Simulation summary

Task: estimate the DFT-HSE06 result for YSc4N5 (R-3m) (remark: doubtful: the step to a band edge, which was taken from another method's bands, may not hold here).
Answer: computed E_g 0.88 eV

Q: What does DFT-PBEsol give for AlTi₂O₄ (Fd3̄m) (pressurized to 6 GPa)?
A: The volume per atom is 9.8 Å3/atom.